Calculated properties

Within DFT (r2SCAN), ordered TiVSi1.5Ge0.5 (Pm) is found to have a ΔE_f of -0.52 eV per atom.

Cs3FBr2 (P-6m2) was studied in DFT-LDA, where its ΔE_f equals -2.39 eV per atom.

ordered Mg0.5Zn0.5O (P3m1) (P3m1 ordering, 17% unlike pairs) was studied in DFT (PBE), where its ΔE_f equals -2.05 eV per atom.

Within MACE-MPA-0 (machine-learned potential), CuAu-ordered Ga0.5Al0.5N is found to have a ΔE_f of -0.99 eV per atom.

Within optB86b-vdW, Ta2TiSi6 (C222) (remark: doubtful: it includes the strain energy of another functional's geometry) is found to have a ΔE_f of -0.51 eV per atom.

Within MACE-MPA-0 (machine-learned potential), PtNi3GeSi3 (Pm) is found to have a ΔE_f of -0.49 eV per atom.

Within LAK, Pb2ZrTiO6 (I4mm) is found to have a ΔE_f of -2.76 eV per atom.

MgZn4CoO6 (P3m1) was studied in RPBE (remark: not the ground state; doubtful: it includes the strain energy of another functional's geometry), where its ΔE_f equals -1.47 eV per atom.

IrPdSi2 (Pmn21) was studied in r2SCAN+rVV10 (remark: doubtful: it includes the strain energy of another functional's geometry), where its ΔE_f equals -0.67 eV per atom.

Within DFT (PBEsol), Mg3Zn2O5 (I4/mmm) is found to have a ΔE_f of -2.21 eV per atom.

BaSiO3 (Amm2) was studied in RPBE, where its ΔE_f equals -2.54 eV per atom. Measurements on BaSiO3 (P212121) find a formation enthalpy of -1623.6 kJ/mol (298 K).

Within SevenNet-l3i5 (machine-learned potential), ZnGePSb (I212121) is found to have a ΔE_f of -0.07 eV per atom.

PdSi (P213) was studied in DFT (PBE), where its ΔE_f equals -0.36 eV per atom. When PdSi (Pnma) is measured, the formation enthalpy is -54 kJ/mol.

Within DFT (PBE), Co7Pd3 (P3m1) is found to have a ΔE_f of 0.08 eV per atom.

ordered Ga0.5Al0.5 (Cmmm) was studied in DFT (PBEsol), where its ΔE_f equals 0.05 eV per atom.

Within DFT (PBE), RuCuCo (Imm2) is found to have a ΔE_f of 0.25 eV per atom.

AlV (P-6m2) was studied in MACE-MPA-0 (machine-learned potential), where its ΔE_f equals -0.13 eV per atom.

Y2Bi2PCl (P3m1) was studied in optB88-vdW (remark: doubtful: it includes the strain energy of another functional's geometry), where its ΔE_f equals -0.87 eV per atom.

Within PET-OMat-S (machine-learned potential), Y2Sc4AlN7 (R3m) is found to have a ΔE_f of -1.73 eV per atom.

ordered Ta0.5Nb0.5Sb (Imm2) was studied in DFT-LDA, where its ΔE_f equals -0.12 eV per atom.

Within DFT (PBEsol), ScZrC2 (R-3m) is found to have a ΔE_f of -0.60 eV per atom.

KSn3P3 (Pnma) was studied in DFT (PBEsol) (remark: doubtful: it includes the strain energy of another functional's geometry), where its ΔE_f equals -0.18 eV per atom.

Within revTPSS, CaPbTi2O6 (P4/mmm) (remark: doubtful: it includes the strain energy of another functional's geometry) is found to have a ΔE_f of -2.73 eV per atom.

SbTaAs2Cl2 (P-6m2) was studied in rev-vdW-DF2 (remark: doubtful: it includes the strain energy of another functional's geometry), where its ΔE_f equals -0.21 eV per atom.